First-principles data

With DFT-r2SCAN, we obtain for NpPd2Ge2 (space group I4/mmm) a DOS at E_F with SOC of 0.53 per eV per atom.